* ZrGeTe4(110) surface (Cmc21, orthorhombic), 3.9 Å film: r2SCAN ionization potential (IP) 5.2 eV
* In2Sc2GaAlN6 (Cm): SevenNet-l3i5 (machine-learned potential) volume 14 Å^3/atom
* Si2CGe (P3m1, trigonal): PBEsol+D3(BJ) DOS within ~0.2 eV of EF 0.239 states/eV per atom
* ZrMnAuIn(110) surface (P4mm, tetragonal), 9.8 Å film: PBE work function Φ 4.0 eV